With TASK, we obtain for Al on Si's site with added H near the interface of nitrided SiO2 on the polar faces of 4H-SiC (5.8 Å into the 4H-SiC from interface 1, the Si face, (0001), of 4H-SiC against nitrided SiO2) (remark: one site in one model; a metastable level in HSE06; the same calculation in HSE06 missed its lab check) a -1/-2 CTL referenced to the 4H-SiC VBM of 1.40 eV.